Calculated properties

interstitial O in amorphous In-Ga-Zn oxide (In:Ga:Zn = 1:3:6), mean over 3 sites with 1 In + 2 Ga around the defect's anion, Fermi level at the conduction band minimum, against ½O2 by HSE (remark: a learned potential made the glass; not checked against measurements, and a related check on crystals missed) -> charged-state formation energy (q = -2) -1.65 eV
4-layer MoSe2 with AbA BcB AbA BcB stacking, sites lettered from the bottom, anions in capitals, doped by two symmetric gates, carriers at 300 K, atoms held fixed by rev-vdW-DF2 with spin-orbit coupling (remark: not checked against measurements) -> fraction of carriers in layer 3 from the bottom at a hole density of 1×10¹³ cm⁻² 0.35, fraction of carriers in layer 4 from the bottom at a hole density of 1×10¹³ cm⁻² 0.12, fraction of carriers in layer 1 from the bottom at a hole density of 0.3×10¹³ cm⁻² 0.11, fraction of carriers in layer 2 from the bottom at a hole density of 0.3×10¹³ cm⁻² 0.44, fraction of carriers in layer 3 from the bottom at a hole density of 0.3×10¹³ cm⁻² 0.35, fraction of carriers in layer 4 from the bottom at a hole density of 0.3×10¹³ cm⁻² 0.10
OH-terminated amorphous HfO2 (6.7 OH nm⁻²), MoO2Cl2 adsorbed on a full inhibitor layer of acetic acid (bound by AcOH + OH* → C2H3O2* + H2O; 6.7 per nm²), 1.19 nm² cell by rev-vdW-DF2//r2SCAN+rVV10 (remark: not checked against measurements; one patch of a glass that a learned potential made) -> energy change on adsorption of the intact molecule (negative if bound) -0.92 eV
Ge(100)-(2×1), with one H on each dimer atom, reaction SnCl4 → SnCl3* + Cl*, 1.28 nm² cell, gas at 10 Pa by transition-state theory on optB88-vdW//r2SCAN+rVV10 (remark: r2SCAN+rVV10 missed its lab check on sticking probabilities; a lower path may exist; with estimated vibrations) -> lg(k/s⁻¹) for the reaction starting from the adsorbed state, 250 °C 0.7
CCO(ads) → C2(ads) + O(ads) on the Cu(111) surface by harmonic transition-state theory on rev-vdW-DF2 (remark: this method missed its lab check on barriers) -> log10(k_1/s⁻¹), forward step, T = 200 °C -20.0, log10(k_1/s⁻¹), forward step, T = 300 °C -14.4, log10(k_1/s⁻¹), forward step, T = 400 °C -10.5, common logarithm of the rate constant of the back reaction in s⁻¹ per site, at 300 °C and unit coverages -0.2
Ni5Al3 (Cmmm), with the a axis shorter than b by r²SCAN (remark: not checked against measurements) -> ρλ along the a axis at constant λ 10.7 ×10⁻¹⁶ Ω m², ρ₀λ product along b (constant mean free path approximation) 18.4 ×10⁻¹⁶ Ω m², resistivity–mean free path product for transport along c, constant-λ approximation 11.0 ×10⁻¹⁶ Ω m², orientation-averaged ρ₀λ figure of merit in the constant-mean-free-path approximation 12.6 ×10⁻¹⁶ Ω m²
amorphous Ga-Zn oxide (Ga:Zn = 1:2), O atom (neighbours Ga at 1.81 Å (which has 4 O), Zn at 1.91 Å (4 O), Zn at 1.93 Å (4 O); 3.76 Å from the defect) at an O vacancy (charge 0; the missing O was bonded to 2 Ga and 1 Zn; nearest metals Ga at 1.6 Å, Ga at 1.6 Å, Zn at 2.9 Å, Zn at 3.4 Å and Zn at 3.4 Å) by r²SCAN (remark: not checked against measurements; a learned potential made the glass; includes a lasting rearrangement of the glass; with the core hole its sign may differ) -> initial-state O 1s core-level shift (CLS) from the mean O binding energy in the defect-free film 0.04 eV, O 1s binding energy shift in the initial-state approximation, relative to the same atom without the defect -1.00 eV
the first transition state in the aqueous cleavage of the Si-O bond of Si(OH)F2-OSi(OH)3 (a cluster model of SiO2) by acid hydrolysis with H3O⁺, 3 further explicit waters, etchant at 1 mol/L, associative path; at this point: Si-O forms by B3LYP-D4/C-PCM -> internuclear distance of the scissile Si–O bond to the leaving group 1.599 Å, magnitude of the imaginary wavenumber 65 1/cm, Si-O distance (forming bond) 2.574 Å, angle between the forming bond and the leaving-group bond 78 deg
gas-phase reaction HONO⁻ → NO2 + H⁻, parent molecule: nitrous acid by ωB97M-V//ωB97X-D3(BJ) (remark: not checked against measurements) -> dissociation energy (T = 0 K) 2.92 eV
gaseous RuF3, name: ruthenium trifluoride by binary-encounter-Bethe (BEB) theory on Hartree-Fock orbitals with an ωB97M-V threshold (remark: not checked against measurements; Hartree-Fock's electronic state may differ from DFT's) -> electron-impact TICS at 12 eV 0.0232 Å², electron-impact TICS at 15 eV 0.112 Å², electron-impact TICS at 20 eV 0.868 Å², electron-impact TICS at 30 eV 2.99 Å², electron-impact TICS at 50 eV 5.27 Å², electron-impact TICS at 70 eV 6.26 Å²
amorphous InGaZnO4, O atom (bonded to 1 In and 3 Zn; 2.42 Å from the defect) at an O vacancy (charge 0; the missing O was bonded to 2 In and 1 Zn; nearest metals In at 1.8 Å, In at 1.8 Å, Zn at 2.9 Å, Zn at 3.4 Å and Ga at 3.6 Å) by LAK on r2SCAN geometries (remark: such values missed their lab check; a learned potential made the glass; the sign means little, as η is near 1) -> electric quadrupole coupling constant C_Q of the O-17 nucleus -2.46 MHz
the gas-phase dissociation SiEt(OMe)⁺ → SiEt + OCH3⁺ (rearranged) by ωB97M-V//ωB97X-D3(BJ) (remark: not checked against measurements) -> dissociation energy (T = 0 K) 4.13 eV
borophosphosilicate glass (Si28B6P4O75, B:P:Si = 3:2:14), reaction P=O + NH3 → P(NH2)-OH of one molecule with one P=O bond, at one 1.45 Å bond picked for a low transition state, with the attacked P bonded to O at 1.45, O at 1.56, O at 1.57 and O at 1.58 Å, and the double bond's O to P at 1.45 Å, the 2nd of 2 such by PBE0-D3(BJ) on r2SCAN+rVV10 geometries (remark: barely checked against measurements; the glass is a bond-switching model; probably about 0.2 eV too low, to judge by coupled cluster on molecules) -> ΔE‡ (relative to the separated gas molecule and glass) 1.00 eV, transition-state energy above the molecule's lowest state beside the bond 1.41 eV
H-elimination step cyclo[CH2CH2CH2CH2CHCH]* → cyclo[CH2CH2CH2CHCHCH]* + H* on a TiN(100) slab with N/Ti termination by RPBE//rev-vdW-DF2 (remark: not checked against measurements) -> ΔE_rxn (species adsorbed separately) 0.89 eV
amorphous In-Ga-Zn oxide (In:Ga:Zn = 1:2:1), In atom (bonded to 6 O; to 5 O without the defect; 2.74 Å from the defect) at an O vacancy holding two H (charge +2; as one H on metal and a hydroxyl; the missing O was bonded to 2 In, 1 Ga and 1 Zn; nearest metals Zn at 2.0 Å, Ga at 2.1 Å, In at 2.5 Å, In at 2.9 Å and Ga at 3.2 Å) by LAK on r2SCAN geometries (remark: such values missed their lab check, which had only other elements; a learned potential made the glass) -> C_Q(¹¹⁵In) -234 MHz
wurtzite GaN (P63mc), Mo on Ga's site, charge +3, no free-carrier scattering, 1e20 defects/cm³ by PBEsol (partly with r2SCAN force constants) + T-matrix and Boltzmann transport (remark: the same calculation in r2SCAN missed its lab check on dopants that give free carriers; the defect's scattering is probably a little low; from a small supercell, whose images affect the defect strongly) -> defect contribution to the mean phonon scattering rate at 1 THz 0.077 ns⁻¹, defect contribution to the mean phonon scattering rate at 1.5 THz 0.41 ns⁻¹, defect contribution to the mean phonon scattering rate at 2 THz 1.4 ns⁻¹, defect contribution to the mean phonon scattering rate at 3 THz 9.0 ns⁻¹, defect contribution to the mean phonon scattering rate at 4 THz 54 ns⁻¹, defect contribution to the mean phonon scattering rate at 6 THz 83 ns⁻¹
oxidative addition PtCl2(CO)2(g) + H2O(g) → PtH(OH)Cl2(CO)2(g) by transition-state theory with Eckart tunneling on PW6B95-D3(BJ)//ωB97X-D3(BJ) (remark: the same calculation in ωB97M-V missed its lab check on rates; may be far slower at low pressure) -> log10 k at 100 °C (high-pressure limit, k in cm³ molecule⁻¹ s⁻¹) -51.2, log10 k at 200 °C (high-pressure limit, k in cm³ molecule⁻¹ s⁻¹) -43.3, log10 k at 300 °C (high-pressure limit, k in cm³ molecule⁻¹ s⁻¹) -38.0, log10 k at 400 °C (high-pressure limit, k in cm³ molecule⁻¹ s⁻¹) -34.3
amorphous Ga-Zn oxide (Ga:Zn = 1:5), Zn atom (bonded to 4 O; 3.47 Å from the defect) at an O vacancy (charge 0; the missing O was bonded to 4 Zn; nearest metals Zn at 1.4 Å, Zn at 1.9 Å, Zn at 1.9 Å, Ga at 3.3 Å and Zn at 3.5 Å) by r²SCAN (remark: not checked against measurements; a learned potential made the glass; with the core hole its sign may differ) -> initial-state Zn 1s core-level shift (CLS) from the mean Zn binding energy in the defect-free film -0.14 eV, Zn 1s binding energy shift in the initial-state approximation, relative to the same atom without the defect -0.32 eV
zinc-blende SiGe, H in an interstitial position adjacent to a P-on-Si substitution, an ordered alloy, charge +1, spin 1/2, about C3v symmetry, nucleus: Si with 4 Ge at 2.38 to 2.40 Å, 6.57 Å from the atom with the most spin, mean of 3 alike by HSE (remark: this charge is never the stable one; rough, as it's sensitive to the k-mesh; the isotropic part lacks core polarization) -> smallest-magnitude principal value of the ²⁹Si hyperfine tensor -9.90 MHz, intermediate-magnitude principal value of the ²⁹Si hyperfine tensor -10.6 MHz, ²⁹Si principal hyperfine coupling constant of largest magnitude -11.1 MHz
p(2×1)-O/Mo(110) (0.5 ML, threefold hollow), C atom (in C9H17N2Zr; bonded to 3 H and N; one of 4 alike) of reacted ZrCp(NMe2)3 (split into C9H17N2Zr (on Mo and O) and C2H6N (on Mo)), coverage 0.89 per nm² by RPBE ΔSCF on r2SCAN+rVV10 geometries (remark: not checked against measurements; other products may be lower) -> C 1s binding energy shift relative to C bonded to 3 H and N in gas-phase CpZr(NMe2)3, with the work function of the adsorbate-free surface added -0.79 eV
TaN (P-6m2), N lattice sites left vacant at random, 5.9 per 100 lattice sites, or 12% of the N sites by LDA on PBEsol geometries -> g(E_F), electronic density of states per atom at the Fermi level 0.21 states/(eV atom)
hydroxylated (0001) face of hexagonal-phase La2O3 in a rearranged configuration with OH, after exchanging 7.5 OH per square nanometer for fluorine, 1.20 nm² cell by r2SCAN+rVV10 -> avg. Bader partial charge, added F on 3 La -0.82 e, mean F-La bond distance for added F coordinated to 3 La 2.502 Å
sinoite (Si2N2O), Si vacancy adjacent to a F-on-O substitution, charge -2, spin 1/2, about C1 symmetry, nucleus: N with 3 Si at 1.72 to 1.76 Å, 2.63 Å from the atom with the most spin by r2SCAN on HSE06 geometries (remark: in a test radical the isotropic part was over 25% off the all-electron value) -> isotropic part of the nitrogen-14 hyperfine tensor 9.72 MHz, axial part b of the ¹⁴N hyperfine interaction (A∥ = a_iso + 2b) 2.99 MHz
gaseous NbFCl4, name: tetrachlorofluoroniobium by r2SCAN-D4//ωB97X-D3(BJ) (remark: not checked against measurements) -> vertical ionization energy 10.95 eV, ionization energy (adiabatic) 10.23 eV, electron affinity (vertical) 2.17 eV, adiabatic electron affinity 2.93 eV, vertical detachment energy of the anion 3.11 eV